compound	symmetry	system	method	remark	result
Pb2Cd3SeTe4	I4mm	-	SOGGA11	-	cell volume per atom 29 Å³/atom
LuZn4	I4/mmm	-	BEEF-vdW	-	density of states within about 0.2 eV of the Fermi energy 0.308 states/eV per atom
Nb7Pb	I4/mmm	-	MS2	-	density of states within about 0.2 eV of the Fermi energy 1.201 states/eV per atom
TaMoSi2C4	P3m1	P3m1 order with 10% unlike pairs	N12-SX	-	density of states within about 0.4 eV of the Fermi energy 0.238 states/eV per atom
In2Ga3P4Sb	R3m	-	MS-PBEl	doubtful: the cell isn't fully relaxed	cell volume per atom 25 Å³/atom
Re3Pt12Cu	P4/mmm	-	SevenNet-0 (machine-learned potential)	without LO-TO splitting	highest optical phonon frequency at Γ 152 cm^-1
InMnI3	C2/m	-	TM	doubtful: it includes the strain energy of another functional's geometry	ΔEf -0.6 eV/atom
In2B2NAs3	Amm2	under 9 GPa pressure	r2SCAN meta-GGA	-	cell volume per atom 16 Å³/atom
K2Ag2TiSe4	C222	-	SevenNet-l3i5+D3(BJ) (machine-learned potential)	without LO-TO splitting	highest optical phonon frequency at Γ 301 cm^-1
Au2GaSb2	Cmc21	-	HSEsol	-	cell volume per atom 23 Å³/atom
MgHg4S5	P3m1	uniaxial strain ∥ [1-100]: -3%	GGA-PBEsol	-	cell volume per atom 25 Å³/atom
ZrTaSnS6	Cm	-	r²SCAN+rVV10	-	cell volume per atom 22 Å³/atom
BaBi2In2O7	R32	-	HSE06 hybrid DFT	-	cell volume per atom 21 Å³/atom
MgZrS2	P63/mmc	with the lattice vectors of MgZrSe2	MACE-MPA-0+D3(BJ) (machine-learned potential)	-	bulk modulus K 47 GPa
Ti3Ge	Pm-3n	-	GGA-PBEsol	without LO-TO splitting	highest optical phonon frequency at Γ 331 cm^-1
pyrite-type PtO2	-	-1.2% isotropic strain within the (111) plane	mBEEF	-	cell volume per atom 10 Å³/atom
Mg5CoS6	C2/m	-	PET-OMat-S (machine-learned potential)	without LO-TO splitting	highest optical phonon frequency at Γ 321 cm^-1
Cr4Ru	I4/m	-	MACE-MPA-0 (machine-learned potential)	-	bulk modulus K 208 GPa
Ba3MgTa2O9	P-3m1	-	r²SCANh	-	computed energy band gap 4.7 eV
C4H6N2Te2Pb	Pmmn	under 1 GPa pressure	evGW@r²SCAN	-	computed smallest direct gap 3.493 eV
GeTiO3	P4mm	under 12 GPa pressure	HSE06 hybrid DFT	-	volumetric change -13.08 %
NaScTe2	R-3m	-	PBEsol+U	-	average electron effective mass 0.56 m_0
NaLa2Se3	P-3m1	-	r2SCAN meta-GGA	-	ΔEf -2.1 eV/atom
K2UO4	I4/mmm	+1% isotropic strain within the (100) plane	GGA-PBEsol	-	ΔE vs. the undeformed cell 1.603 meV atom⁻¹; average in-plane stress (tensile positive) 1.423 GPa